Simulation summary

## AlIrU (P-62m)
r2SCAN results
bulk elastic modulus: 146 GPa